Simulation summary

Calculations on hydrogen interstitial (H_i) in amorphous In-Zn oxide with In:Zn = 2:1 (sample #1, 168 atoms) with HISS (remark: a learned potential made the glass; the activation energy is too high, to judge by measurements) yield an effective long-range hopping barrier with the deepest site as energy zero, charge +1 of 1.47 eV.

Calculations on the gas-phase dissociative electron attachment e⁻ + 1,3-C4H6 → CH2CHCHCH⁻ + H (parent molecule: 1,3-butadiene) with CCSD(T)//ωB97X-D3(BJ) (remark: not checked against measurements) yield a thermochemical threshold at 0 K of 3.66 eV.

Calculations on gaseous SiBr(OMe) (name: bromo(methoxo)silicon) with ωB97M-V//ωB97X-D3(BJ) yield a cation relaxation energy (E<sub>relaxed</sub> − E<sub>neutral</sub> geometry) of -0.53 eV and a change in anion energy upon geometry optimization from the neutral structure of -0.35 eV.

With LC-ωPBE-D3(BJ)/SMD//B3LYP-D4, we obtain for the Hf-O cleavage reaction in the wet etch of Hf silicate by aqueous OH⁻ (model cluster HfF<sub>3</sub>-OSi(OH)<sub>3</sub>) (hydrolytic pathway, 1 M etchant, 3 added explicit waters) (remark: this method missed its lab check; includes the metal's uptake of water; the metal may hold too few waters; forms with a further bridge, which can be much lower, were left out) a Gibbs energy change ΔG for forming the prereaction complex from the separated reactants at 25 °C of -131.2 kJ/mol and a free energy of the product complex with respect to the isolated reactants at 25 °C of -115.0 kJ/mol.

With RPBE-D3//r2SCAN+rVV10, we obtain for EtOH adsorbed on hydroxylated bixbyite In2O3(111), with 3.4 bridging OH per nm² (molecular adsorption, coverage 0.56 nm⁻²) (remark: not checked against measurements) an E<sub>ads</sub> (negative for stable adsorption) of -0.99 eV.

With r2SCAN+rVV10, we obtain for the reaction SiHCl3(g) → SiCl3* + H* (dissociative adsorption) at neighbouring atoms of two dimers in one row (bare Ge and bare Ge) on clean Ge(001)-(2×1) surface (A = 2.56 nm² per surface cell) (remark: this method missed its lab check on barriers) an activation energy from the adsorbed state of 0.42 eV, an E<sub>TS</sub> − E(separated reactants) of 0.00 eV, an E<sub>a</sub>,rev of 1.55 eV and an E<sub>a</sub>,overall (largest energy increase from any state to a later one) of 0.42 eV.

Calculations on an O atom (bonded to 2 In and 2 Zn; 2.80 Å from the defect) at an O vacancy (charge 0; the missing O was bonded to 1 In and 3 Zn; nearest metals Zn at 1.4 Å, Zn at 1.8 Å, Zn at 1.9 Å, In at 2.3 Å and Zn at 3.0 Å) in amorphous In-Zn oxide (In:Zn = 1:1) with r²SCAN (remark: such values missed their lab check; a learned potential made the glass) yield a ¹⁷O quadrupolar coupling constant C_Q of 2.65 MHz and an asymmetry parameter of the nuclear quadrupole interaction of 0.59.

Calculations on CHNH<sub>2</sub>* → NH<sub>2</sub>* + CH* on the Si-terminated HfSi(210) surface (b < c < a) with harmonic transition-state theory on RPBE//rev-vdW-DF2 yield a log10(k<sub>f</sub>/s⁻¹) at 200 °C of 5.3, a log10(k<sub>f</sub>/s⁻¹) at 300 °C of 6.8, a log10(k<sub>f</sub>/s⁻¹) at 400 °C of 7.8 and a base-10 logarithm of the per-site reverse rate constant in s⁻¹ at 300 °C and unit coverages of 3.6.

With GGA-PBEsol, we obtain for the symmetric Σ13 (320) [001] tilt boundary in face-centered cubic silver (remark: not checked against measurements) a work of separation of 1.91 J/m².

Calculations on S at the Σ3 (112)[1-10] symmetric tilt grain boundary in fcc Cu (one solute atom per 0.63 nm²) with r²SCAN (remark: only its sign was checked against measurements) yield a Rice-Wang change in work of separation per solute atom, solute at its most stable site on either fracture surface (negative if embrittling) of -2.09 eV and an areal change in separation energy caused by the solute, for the most favorable site on either fracture surface of -0.53 J/m².

Calculations on the reaction Si-N + CH3OH → Si-OCH3 + H-N of one molecule with one Si-N bond in hydrogenated amorphous silicon nitride (SiN:H) with 20% H (modelled as Si44N62H26) (at one 1.74 Å bond picked as typical, with the attacked Si bonded to 1 H and 3 N, and the leaving N to 3 Si at angles of 111° and 126° to the bond) with PBE0-D3(BJ) on r2SCAN+rVV10 geometries (remark: the glass is a bond-switching model; the attacked bond doesn't fully break) yield a calculated electronic gap of the cell at k = 0 in the transition state (TS) of 5.82 eV and a calculated zone-center band gap of the reacted supercell of 5.83 eV.

Calculations on the gas-phase reaction CoCp(CO) + Si(CH3)(OSiH3)3 → Co(Si(OSiH3)3)(CH3)Cp(CO) (second reactant: a molecular model of a methyl; surface modeled: a low-k organosilicate) with transition-state theory with Eckart tunneling on ωB97M-V//ωB97X-D3(BJ) (remark: not checked against measurements; another of the model's groups binds in the highest saddle, which may lie too low; needs a change of spin, so may be far slower; a path in another spin may be far faster) yield a common logarithm of the limiting high-pressure second-order rate constant in cm³/(molecule·s) at 100 °C via the singlet pathway of -26.9, a common logarithm of the limiting high-pressure second-order rate constant in cm³/(molecule·s) at 200 °C via the singlet pathway of -25.0, a common logarithm of the limiting high-pressure second-order rate constant in cm³/(molecule·s) at 300 °C via the singlet pathway of -23.7 and a common logarithm of the limiting high-pressure second-order rate constant in cm³/(molecule·s) at 400 °C via the singlet pathway of -22.8.

Calculations on the reaction H2O* + O* → 2 OH* on Ru(0001) precovered with 11.8 O per nm² (in-plane cell area 1.02 nm²) with RPBE//rev-vdW-DF2 (remark: the layer rearranges into a higher form than its reference, and a lower one may exist) yield an activation energy relative to the separately adsorbed reactants of 1.21 eV.

With LDA, we obtain for Te-doped tetragonal HfO<sub>2</sub> (P42/nmc) with 3.12% of the cation sites substituted (cell and ions relaxed to zero stress, single Hf<sub>31</sub>TeO<sub>64</sub> SQS cell) (remark: not checked against measurements; the cell is held, and may deform if free) an average high-frequency dielectric constant ε<sub>∞</sub> of 5.34.

With r²SCAN, we obtain for an O atom (bonded to 2 In and 1 Ga; 2.89 Å from the defect) at interstitial H (charge -1; as a hydroxyl; nearest metals Zn at 2.5 Å, Ga at 2.6 Å, Zn at 2.6 Å, Ga at 2.8 Å and In at 2.8 Å) in amorphous InGaZnO<sub>4</sub> quenched at 270 K/ps (remark: such values missed their lab check; a learned potential made the glass; it may ionize in a larger cell; metals trap two of the electrons, and in HSE06 such forms are almost never as stable as charge +1) a ¹⁷O quadrupolar coupling constant C_Q of 3.75 MHz and an asymmetry parameter of the nuclear quadrupole interaction of 0.23.

Calculations on the reaction Si<sub>3</sub>H<sub>8</sub>* + F* → SiH<sub>3</sub>SiH<sub>2</sub>SiH<sub>2</sub>* + HF* on Si-terminated tetragonal WSi<sub>2</sub>(112) with optB88-vdW//rev-vdW-DF2 (remark: not checked against measurements) yield a Δ<sub>r</sub>E for separately adsorbed species of 0.91 eV.